formula	symmetry	system	method	remark	result
Li2HgBr4	I-42m	-	DFT-PBEsol	-	computed Eg 2.43 eV
ZrVBi	I4/mmm	on the lattice of ZrVSb	DFT-r2SCAN	-	DOS near EF (about ±0.2 eV) 0.561 states/eV per atom
GaCl2I	C2/m	at 1.5 GPa	optPBE-vdW	without LO-TO splitting	highest-frequency Γ mode without LO–TO splitting 391 cm^-1
Ta10CoCu	C2/m	-	DFT-HSE06	-	formation enthalpy 0.03 eV per atom
Zr3HfCN3	Amm2	-	DFT-HSE06	doubtful: it includes the strain energy of another functional's geometry	formation enthalpy -1.67 eV per atom
MgCa2F6	P-31m	+1.5% uniaxial strain along [0001]	DFT-HSE06	-	computed Eg 9.09 eV
Ca2Zn3S4Se	I-4m2	-	DFT-HSE06	-	volume 24.5 Å³/atom
KCa2InBr6	R3	-	r2SCAN+SOC	-	average electron effective mass 0.75 m0